Simulation summary

| crystal | method | remark | log₁₀(k<sub>1</sub>/s⁻¹), forward step, per site with θ = 1 for each adsorbed reactant, T = 200 °C | log₁₀(k<sub>1</sub>/s⁻¹), forward step, per site with θ = 1 for each adsorbed reactant, T = 300 °C | log₁₀(k<sub>1</sub>/s⁻¹), forward step, per site with θ = 1 for each adsorbed reactant, T = 400 °C | base-10 logarithm of the per-site reverse rate constant in s⁻¹ at 300 °C and unit coverages |
|---|---|---|---|---|---|---|
| reaction Ir(Cp)* + O* → Ir* + cyclo[CH(O)CHCHCHCH]* on Ir(111) | harmonic transition-state theory on optB88-vdW//rev-vdW-DF2 | the same calculation in rev-vdW-DF2 missed its lab check on barriers; the saddle is only one stage's, and another may be higher; a much lower path may exist; DFT didn't follow the whole path | -14.9 | -10.4 | -7.3 | 0.8 |